First-principles data

amorphous Ga-Zn-O with Ga:Zn = 1:5, Zn atom (bonded to 4 O; 2.67 Å from the defect) at interstitial H (charge +1; as a hydroxyl; nearest metals Zn at 2.6 Å, Zn at 2.6 Å, Zn at 2.7 Å, Zn at 3.1 Å and Ga at 3.4 Å) / r²SCAN (remark: such values missed their lab check; a learned potential made the glass; includes a lasting rearrangement of the glass) / quadrupole coupling C_Q of ⁶⁷Zn: 24.4 MHz / field-gradient asymmetry η: 0.51
amorphous Ga-Zn oxide (Ga:Zn = 1:1), Zn atom (with a share of the trapped electrons; neighbours O at 1.87, 2.13 and 2.18 Å; nearest metal Ga at 2.48 Å; 1.41 Å from the defect) at an O vacancy (charge 0; the missing O was bonded to 1 Ga and 2 Zn; nearest metals Zn at 1.4 Å, Ga at 1.7 Å, Zn at 1.9 Å, Ga at 3.1 Å and Ga at 3.4 Å) / HSE06 on r2SCAN geometries (remark: such values missed their lab check; a learned potential made the glass) / quadrupole coupling C_Q of ⁶⁷Zn: -28.9 MHz / field-gradient asymmetry η: 0.62
amorphous Ga-Zn-O with Ga:Zn = 1:2, Zn atom (bonded to 4 O; 3.26 Å from the defect) at an O vacancy (charge 0; the missing O was bonded to 4 Zn; nearest metals Zn at 1.7 Å, Zn at 1.8 Å, Zn at 2.0 Å, Zn at 3.1 Å and Zn at 3.3 Å) / LAK on r2SCAN geometries (remark: such values missed their lab check; a learned potential made the glass) / quadrupole coupling C_Q of ⁶⁷Zn: -10.4 MHz
amorphous In-Zn-O with In:Zn = 1:2, Zn atom (neighbours O at 1.92, 1.94, 1.98 and 2.00 Å; nearest metal Zn at 2.88 Å; 2.71 Å from the defect) at interstitial H (charge +1; as a hydroxyl; nearest metals Zn at 2.3 Å, Zn at 2.5 Å, Zn at 2.5 Å, In at 2.6 Å and Zn at 2.7 Å) / LAK on r2SCAN geometries (remark: such values missed their lab check; a learned potential made the glass) / quadrupole coupling C_Q of ⁶⁷Zn: 21.6 MHz / field-gradient asymmetry η: 0.75